Calculated properties

## YCu3Cr4O12 in Im-3, cubic
r2SCAN, with a whole hole results
remark: may be 1 to 2 eV off in a magnet with no gap
energy of the first absorption maximum at the oxygen K edge in the full-core-hole (FCH) approximation: 531.72 eV
O K-edge energy at the first inflection point (full core hole): 529.4 eV
position of the most intense feature in the oxygen K-edge spectrum calculated with a full 1s hole: 543.6 eV